Simulation summary

1. trigonal Cd1 F6 In1 Mo1 in P312, No. 149: PBEsol+DMFT maximum long-time d-shell magnetic moment in the paramagnetic phase 2.870 Bohr magnetons, max. instantaneous d moment 2.964 Bohr magnetons
2. tetragonal P2 Sc1 Ti2 Zr1 in I4mm, No. 107: PBEsol+DMFT maximum long-time d-shell magnetic moment in the paramagnetic phase 0.211 Bohr magnetons, max. instantaneous d moment 1.646 Bohr magnetons, mass enhancement factor 1.151
3. orthorhombic Ge4 Mo1 W1 in Cmmm, No. 65: PBEsol+DMFT maximum long-time d-shell magnetic moment in the paramagnetic phase 0.000 Bohr magnetons, max. instantaneous d moment 1.708 Bohr magnetons, mass enhancement factor 1.040
4. hexagonal Nb1 Se1 in P-6m2, No. 187, constrained to the NbS lattice: PBEsol+DMFT maximum long-time d-shell magnetic moment in the paramagnetic phase 0.087 Bohr magnetons, max. instantaneous d moment 1.725 Bohr magnetons, mass enhancement factor 1.108
5. tetragonal Al1 Pd2 Sr1 Ti1 in I-4m2, No. 119: PBEsol+DMFT maximum long-time d-shell magnetic moment in the paramagnetic phase 0.629 Bohr magnetons, max. instantaneous d moment 1.752 Bohr magnetons, mass enhancement factor 1.341
6. cubic As4 Ni1 Pd3 Zn4 in P-43m, No. 215: PBEsol+DMFT maximum long-time d-shell magnetic moment in the paramagnetic phase 0.042 Bohr magnetons, max. instantaneous d moment 0.958 Bohr magnetons, mass enhancement factor 1.045
7. LaNiSi2 in R-3m: PBEsol+DMFT maximum long-time d-shell magnetic moment in the paramagnetic phase 0.030 Bohr magnetons, max. instantaneous d moment 0.964 Bohr magnetons, mass enhancement factor 1.048
8. Cd3Cu3S2Se4 in P-3m1: PBEsol+DMFT maximum long-time d-shell magnetic moment in the paramagnetic phase 0.028 Bohr magnetons, max. instantaneous d moment 0.500 Bohr magnetons, mass enhancement factor 1.011
9. cubic Ni1 Sb1 Sn1 in F-43m, No. 216: PBEsol+DMFT maximum long-time d-shell magnetic moment in the paramagnetic phase 0.060 Bohr magnetons, max. instantaneous d moment 0.959 Bohr magnetons, mass enhancement factor 1.139
10. cubic Ga1 Mn1 Pt2 in Fm-3m, No. 225: PBEsol+DMFT maximum long-time d-shell magnetic moment in the paramagnetic phase 3.865 Bohr magnetons, max. instantaneous d moment 3.971 Bohr magnetons
11. tetragonal Al1 Ti1 W2 in P4<sub>2</sub>/mmc, No. 131: PBEsol+DMFT maximum long-time d-shell magnetic moment in the paramagnetic phase 0.194 Bohr magnetons, max. instantaneous d moment 1.625 Bohr magnetons, mass enhancement factor 1.089
12. orthorhombic As1 Co1 Te1 in Pmn2<sub>1</sub>, No. 31: PBEsol+DMFT maximum long-time d-shell magnetic moment in the paramagnetic phase 0.081 Bohr magnetons, max. instantaneous d moment 1.332 Bohr magnetons, mass enhancement factor 1.202
13. orthorhombic La1 Mn2 Os2 P4 Y1 in C222, No. 21: PBEsol+DMFT maximum long-time d-shell magnetic moment in the paramagnetic phase 0.428 Bohr magnetons, max. instantaneous d moment 1.926 Bohr magnetons, mass enhancement factor 1.298
14. Cd2MnI5Cl in Cm: PBEsol+DMFT maximum long-time d-shell magnetic moment in the paramagnetic phase 4.869 Bohr magnetons, max. instantaneous d moment 4.882 Bohr magnetons
15. cubic Al2 Co1 Rh1 in Fm-3m, No. 225: PBEsol+DMFT maximum long-time d-shell magnetic moment in the paramagnetic phase 0.187 Bohr magnetons, max. instantaneous d moment 1.351 Bohr magnetons, mass enhancement factor 1.322
16. orthorhombic Mo1 Si6 Ta1 W1 in Fmm2, No. 42: PBEsol+DMFT maximum long-time d-shell magnetic moment in the paramagnetic phase 0.034 Bohr magnetons, max. instantaneous d moment 1.692 Bohr magnetons, mass enhancement factor 1.025
17. BeAg2TiS4 in I-42m, -3% uniaxial strain along [100]: PBEsol+DMFT maximum long-time d-shell magnetic moment in the paramagnetic phase 0.000 Bohr magnetons, max. instantaneous d moment 1.468 Bohr magnetons
18. cubic C1 Hf1 N3 Ti3 in Pm-3m, No. 221: PBEsol+DMFT maximum long-time d-shell magnetic moment in the paramagnetic phase 0.082 Bohr magnetons, max. instantaneous d moment 1.455 Bohr magnetons, mass enhancement factor 1.142
19. cubic Al1 Ca1 Ni4 in F-43m, No. 216, constrained to the CaMgNi<sub>4</sub> lattice: PBEsol+DMFT maximum long-time d-shell magnetic moment in the paramagnetic phase 0.137 Bohr magnetons, max. instantaneous d moment 0.993 Bohr magnetons, mass enhancement factor 1.691
20. cubic Al1 Co1 Ir1 Zr1 in F-43m, No. 216, (001) in-plane biaxial strain of +2.4%, no out-of-plane cell relaxation: PBEsol+DMFT maximum long-time d-shell magnetic moment in the paramagnetic phase 0.834 Bohr magnetons, max. instantaneous d moment 1.570 Bohr magnetons, mass enhancement factor 2.632
21. rhombohedral Ca1 Ni4 O8 in R-3m, No. 166, ε<sub>biax</sub> = +1% in the (0001) plane: PBEsol+DMFT maximum long-time d-shell magnetic moment in the paramagnetic phase 1.777 Bohr magnetons, max. instantaneous d moment 1.844 Bohr magnetons
22. hexagonal Mo1 N1 in P6<sub>3</sub>/mmc, No. 194: PBEsol+DMFT maximum long-time d-shell magnetic moment in the paramagnetic phase 0.078 Bohr magnetons, max. instantaneous d moment 1.668 Bohr magnetons, mass enhancement factor 1.111
23. BaCrNiAs2 in I-4m2: PBEsol+DMFT maximum long-time d-shell magnetic moment in the paramagnetic phase 2.238 Bohr magnetons, max. instantaneous d moment 2.950 Bohr magnetons
24. rhombohedral Nb1 Ru3 Si4 in R3, No. 146: PBEsol+DMFT maximum long-time d-shell magnetic moment in the paramagnetic phase 0.158 Bohr magnetons, max. instantaneous d moment 1.724 Bohr magnetons, mass enhancement factor 1.113